{"formula": "Ni2Ir2Pt", "sg": "I4/mmm", "xc": "r²SCAN", "B0 [GPa]": 270}
{"formula": "Zr3Ti2Rh3", "sg": "P63/mcm", "xc": "r²SCAN", "B0 [GPa]": 154}
{"formula": "TiOBrF", "sg": "Cmcm", "xc": "r2SCAN+rVV10", "B0 [GPa]": 46}
{"formula": "InGaTe3Se2", "sg": "Cm", "xc": "r²SCAN", "B0 [GPa]": 13}
{"formula": "Dy6MgSc2HfS14", "sg": "P2/m", "xc": "r2SCAN+rVV10", "B0 [GPa]": 64}
{"formula": "TiNi7BeGa3", "sg": "P2/m", "xc": "r²SCAN", "B0 [GPa]": 186}
{"formula": "LiMg4Cu4Ge4", "sg": "P-43m", "xc": "r2SCAN+rVV10", "B0 [GPa]": 83}
{"formula": "LiGa3SnP4", "sg": "P3m1", "xc": "r2SCAN+rVV10", "B0 [GPa]": 63}
{"formula": "MgAl2SnP4", "sg": "I-4", "xc": "r²SCAN", "B0 [GPa]": 76}
{"formula": "Sr2HfTe4", "sg": "Pbam", "xc": "r2SCAN+rVV10", "B0 [GPa]": 39}
{"formula": "CrRhMoO6", "sg": "P42nm", "xc": "r2SCAN+U", "B0 [GPa]": 234}
{"formula": "NaZr2(PO4)3", "sg": "R-3c", "xc": "r2SCAN+rVV10", "B0 [GPa]": 95}
{"formula": "In3SnO6", "sg": "R-3", "xc": "r²SCAN", "B0 [GPa]": 152}
{"formula": "Hf2CoCuSn2", "sg": "Pmn2_1", "xc": "r²SCAN", "B0 [GPa]": 125}
{"formula": "ZnBeS2", "sg": "Pmc21", "xc": "r²SCAN", "B0 [GPa]": 87}
{"formula": "Li4PdGeTe", "sg": "R3m", "xc": "r²SCAN", "B0 [GPa]": 36}
{"formula": "NiO2", "sg": "C2/m", "xc": "r²SCAN", "B0 [GPa]": 197}
{"formula": "Li2PtAl", "sg": "F-43m", "xc": "r²SCAN", "B0 [GPa]": 92}
{"formula": "VO", "sg": "Pmmn", "xc": "r²SCAN", "B0 [GPa]": 187}
{"formula": "AgTe7", "sg": "C2", "xc": "r2SCAN+rVV10", "B0 [GPa]": 25}
{"formula": "Ti4GaC3", "sg": "P6_3/mmc", "xc": "r²SCAN", "B0 [GPa]": 187}
{"formula": "BaCd4S5", "sg": "P-4m2", "xc": "r2SCAN+rVV10", "B0 [GPa]": 59}
{"formula": "LiMgCuGa", "sg": "F-43m", "xc": "PBEsol", "B0 [GPa]": 70}
{"formula": "ZrCoBe", "sg": "P6_3/mmc", "xc": "r2SCAN+rVV10", "B0 [GPa]": 127}